{"compound": "amorphous SiO2 with 4.1 OH per nm²", "system": "etch step (*O)3SiF + PF3(g) → (*O)2SiF2 + *OPF2 (PF3 breaking the Si-O back bond), at the Si that starts bonded to F at 1.58, O at 1.60, O at 1.61 and O at 1.63 Å, whose 1.63 Å bond breaks, 1.45 nm² cell", "method": "r2SCAN+rVV10", "remark": "one patch of a glass that a learned potential made; one site of one small amorphous model; the reference surface relaxed to a lower form; the surface is metastable, as it has a lower form; charges from the smooth valence density", "Bader charge of the reacting O atom at the transition state [e]": -1.54, "Bader charge of the reacting Si atom at the transition state [e]": 3.28, "Bader charge of the reacting P atom at the transition state [e]": 2.26, "Bader charge of the reacting F atom at the transition state [e]": -0.79}
{"compound": "H2O adsorbed on the SiCl-precovered Si-terminated CoSi2(111) surface (5.4 SiCl/nm²)", "system": "periodic surface cell of 1.12 square nanometres", "method": "r2SCAN+rVV10//rev-vdW-DF2", "remark": "the same calculation in rev-vdW-DF2 missed its lab check on clean surfaces", "adsorption energy (negative if bound) [eV]": -0.55, "change in adsorption energy from the clean surface (positive if weaker) [eV]": -0.09}
{"compound": "(31-40) 180° domain wall in wurtzite GaN", "system": "at -1% biaxial strain transverse to the polar axis, IDB* domain wall, kink-to-kink distance 3½ cells, step carried by the kinks already present", "method": "LDA on r2SCAN+rVV10 geometries", "remark": "not checked against measurements", "wall energy [mJ/m²]": 412.7, "barrier for the whole wall to move one step [mJ/m²]": 170.7}
{"compound": "otherwise H-covered (000-1) surface of 4H-SiC", "system": "reaction BH2* → BH* + H* (decomposition of an adsorbed fragment; the group's H moves to a surface C atom that is two bonds from its site) at two neighbouring top atoms (C-BH2 and bare C), 0.98 nm² simulation cell", "method": "RPBE//r2SCAN+rVV10", "remark": "r2SCAN+rVV10 missed its lab check on barriers", "activation barrier [eV]": 1.04, "reverse barrier [eV]": 1.02}
{"compound": "ZnGaInO4", "space_group": "P2/m", "system": "O_i center, cation-ordered structure, total magnetic moment 1 μB for q = +1 and 0 μB for q = 0", "method": "HISS", "mass-weighted displacement ΔQ between the charge states (+1/0) [amu^½ Å]": 3.27, "largest displacement of an atom between the charge states (+1/0) [Å]": 0.14}
{"compound": "B-substituted wurtzite GaN (8.33% cation-site substitution)", "system": "(0001) growth plane, +1% biaxial strain, one quasi-random Ga44B4N48 simulation cell, free of domain walls", "method": "r²SCAN", "remark": "not checked against measurements", "piezoelectric constant e33 [C/m²]": 0.69, "piezoelectric constant e31 [C/m²]": -0.25, "piezoelectric constant e15 [C/m²]": -0.16, "piezoelectric constant e31,f of a clamped film [C/m²]": -0.41}
{"compound": "clean (100) surface of TiN", "system": "reaction Mo(PhEt)2 → Mo(PhEt)* + PhEt* (Mo(PhEt)2 = bis(ethylbenzene)molybdenum) at a full inhibitor layer of butanethiol (bound by BuSH → C4H9S* + ½ H2; 5.6 per nm²), less one molecule per cell,, 1.78 nm² periodic slab model", "method": "rev-vdW-DF2//r2SCAN+rVV10", "remark": "not checked against measurements; a structure isn't fully relaxed; from a constrained structure, not a true saddle; the inhibitors move aside, over an unknown barrier; the reference layer relaxed to a lower form", "transition-state energy (relative to the separated reactants) [eV]": 7.81, "shift of the transition-state energy by the inhibitor (inhibited less uninhibited surface, each at its best site) [eV]": 7.60}
{"compound": "AlSb", "space_group": "F-43m", "system": "perfect screw dislocation, Burgers vector 1/2⟨110⟩, line along ⟨110⟩, core structure: shuffle set, in the middle of a six-membered ring, dipole array with cores 21 Å apart", "method": "r²SCAN", "remark": "the same calculation in HSE06 missed its lab check", "highest filled level above the bulk valence band (with a bulk gap of 1.52 eV) [eV]": 0.22, "lowest empty level above the bulk valence band (with a bulk gap of 1.52 eV) [eV]": 1.06}
{"compound": "c-In2O3", "system": "V_O-N_O complex, charge +1, C1 symmetry, local vibrational mode: the only one", "method": "RPBE at r2SCAN's lattice", "remark": "its lab check passed, but had no case like this", "harmonic wavenumber [cm-1]": 674}
{"compound": "gaseous Pd(OH)2", "system": "name: dihydroxopalladium", "method": "ωB97M-V//ωB97X-D3(BJ)", "remark": "spin-contaminated", "O 2p share of the orbital emptied by vertical ionization [%]": 76, "Pd 4d share of the orbital emptied by vertical ionization [%]": 22, "root-mean-square radius of the orbital emptied by vertical ionization [Å]": 1.3}
{"compound": "amorphous 5:1:3 indium-gallium-zinc oxide", "system": "O atom (bonded to 4 In; 3.39 Å from the defect) at interstitial H (charge +1; as a hydroxyl; nearest metals Zn at 2.4 Å, In at 2.7 Å, Ga at 2.8 Å, In at 2.8 Å and Zn at 3.0 Å)", "method": "HSE06 on r2SCAN geometries", "remark": "such values missed their lab check; a learned potential made the glass; the sign means little, as η is near 1", "quadrupole coupling C_Q of ¹⁷O [MHz]": -2.78}
{"compound": "β-Si3N4(0001) surface bearing 6.0 NH2 and 6.0 NH per nm², with adsorbed Mo(CO)6", "system": "not dissociated, surface concentration 0.67E14 cm-2", "method": "r2SCAN+rVV10", "net Bader charge on the adsorbate [e]": -0.03, "vacuum level shift on adsorption [eV]": 0.10}
{"compound": "a-SiO_x with x = 1.75 (simulation cell: Si40O70)", "system": "reaction Si-O + HF → Si-F + H-O of one molecule with one Si-O bond, attack on Si bonded to 4 O, cleaving one typical 1.62 Å bond to O that bridges 2 Si at 125°", "method": "transition-state theory on r2SCAN+rVV10", "remark": "not checked against measurements; the glass is a bond-switching model; may be several orders of magnitude too high; the attacked bond doesn't fully break; no tunnelling or back reaction", "log10 of the rate constant in s⁻¹ (once the molecule is beside the bond, 25 °C)": -9.2, "log10 of the rate per bond in s⁻¹ (in equilibrium with the gas at 1 bar, 25 °C)": -9.2}
{"compound": "the gas-phase dissociation Hf(EtCp)(NMe2)2⁻ → Hf(NMe2)2⁻ + EtCp", "method": "ωB97M-V//ωB97X-D3(BJ)", "remark": "not checked against measurements; more diffuse functions might bind the anion more", "dissociation energy at 0 K [eV]": 4.29}
{"compound": "AlRu", "space_group": "Pm-3m", "system": "V_Ru–F complex, 2 Al and 2 Ru around the fluorine atom", "method": "r2SCAN+rVV10 on rescaled r2SCAN geometries", "remark": "not checked against measurements", "binding energy of interstitial F to the vacancy (positive if they attract, without zero-point energy) [eV]": 3.08, "binding energy of interstitial F to the vacancy (positive if they attract, with zero-point energy from r2SCAN) [eV]": 3.11}
{"compound": "a-Al2O3-coated MoS2 monolayer", "system": "Al atom (bonded to 4 O at 1.70 to 1.81 Å; 2.0 Å into the amorphous Al2O3 from the interface) in a stack", "method": "PBEsol ΔSCF on HSE06+D3(BJ) geometries", "remark": "atoms' shifts narrowly missed their lab check; one small model of the interface; the frozen core made Al's shifts 12% off in test molecules", "core-level Al 2p binding-energy shift (relative to the mean line inside the amorphous Al2O3) [eV]": -0.75, "initial-state part of the Al 2p shift (relative to the mean line inside the amorphous Al2O3) [eV]": -0.69, "final-state (screening) part of the Al 2p shift (relative to the mean line inside the amorphous Al2O3) [eV]": -0.06}